Calculated properties

PBEsol+DMFT predicts that the (010) surface of Ca2VO4 (space group Pbam) (4.6 Å film) has a maximum PM-phase persistent d-shell moment of 1.028 Bohr magnetons and a largest instantaneous d-electron local moment of 1.562 Bohr magnetons.
HSE06 predicts that a (11-20)-oriented surface of trigonal In3Cu2Co2Sb3 (space group #156) (8.3 Å thick film) has a workfunction of 4.43 eV.
HSE12s predicts that a (100) film of Ba2CdB2O6 (about 8 Å thick, with Ca for the outermost Ba) has a theoretical direct band gap of 4.325 eV.
HSE06 predicts that a Pt_Ni center (site 1 of 3) in orthorhombic Zr8Ni3Au (space group #21) (substituted fraction x = 1/9) has a density of states N(E) averaged over approximately E_F ± 0.4 eV of 0.837 states/eV per atom.
MVS gives a Co_Mg center in ilmenite-type magnesium metagermanate (x_Co = 25%) a total spin magnetic moment of the cell of 2.998 Bohr magnetons and a largest local spin magnetic moment μ_spin of 2.717 Bohr magnetons.
N12-SX predicts that a (100)-oriented surface of tetragonal Ba4As2O (space group #107) (12.6 Å thick film) has a theoretical direct band gap of 0.382 eV.
HSE12s predicts that a H_i× center in orthorhombic PdAu3 (space group #25) (32 atoms per supercell) has a density of states N(E) averaged over approximately E_F ± 0.4 eV of 0.232 states/eV per atom.
r2SCAN predicts that trigonal B4P3As (space group #156) has an average volume per atom of 12.1 Å3/atom.
SevenNet-l3i5 (machine-learned potential) gives Ga substituting for Si (6-fold site) in Ti2MoC2Si (space group P3m1) (1 in 8) a substitution energy of 0.07 eV.
MACE-MPA-0 (machine-learned potential) predicts that PdPt2Al (space group P4/mmm) has an average volume per atom of 15.1 Å3/atom.
HSE06 gives orthorhombic SrCo2Ga5 (space group #71) (remark: doubtful: it includes the strain energy of another functional's geometry) a formation energy from the elements of -0.19 eV atom⁻¹.
HSE06 gives Na6P2SbSe7 (space group Cm) (close pair) (remark: doubtful: it includes the strain energy of another functional's geometry) a pair interaction energy (negative = attractive) of -1.366 eV.
PBEsol gives a (100)-oriented surface of tetragonal PbTe3 (space group #129) (8.9 Å thick film) (remark: doubtful: the reference from which the result counts may be unsound) a specific surface energy of 0.30 J/m^2.
r2SCAN gives a (110)-oriented surface of tetragonal Ta8Cr (space group #139) (20.6 Å thick film) a specific surface energy of 2.53 J/m^2.
PBEsol gives the (110) surface of Sc2ZrPd3 (space group P4/mmm) (4.6 Å film) a workfunction of 3.56 eV.
r2SCAN gives a freestanding sheet of In3SeF7 (remark: doubtful) an IP of 7.85 eV.
HISS+SOC gives a freestanding sheet of monoclinic InAlS3 (space group #12) (number of layers: 1) an E_vac − E_CBM of 4.88 eV.
rev-vdW-DF2 predicts that a Rh_Al center in tetragonal Pt3Al (space group #127) (substituted fraction x = 1/8) has a density of states N(E) averaged over approximately E_F ± 0.4 eV of 0.798 states/eV per atom.
optPBE-vdW gives monoclinic YClBr2 (space group #12) (remark: doubtful) an electron effective mass m* of 1.41 m₀.
PBEsol gives a Ga_Hg center (site 1 of 3) in monoclinic BeHg5Te6 (space group #8) (substituted fraction x = 1/15) a substitution energy of 0.21 eV.
r2SCAN+D3(BJ)-ATM gives a sheet of ZrGeSeTe3 (space group Cmc21) (2 layers) an IP of 4.95 eV.
HSE06 predicts that a Se_S center in tetragonal CaCu2GeS4 (space group #121) (substituted fraction x = 1/16) (remark: doubtful: it includes the strain energy of another functional's geometry) has a substitution energy of 0.21 eV.
r2SCAN predicts that W2AlGaSe8 (space group Cm) has a B_0 of 56 GPa.
HSE06 gives monoclinic La2Ti13Se12 (space group #12) (distant pair) (remark: doubtful: it includes the strain energy of another functional's geometry) a pair interaction energy (negative = attractive) of -1.742 eV.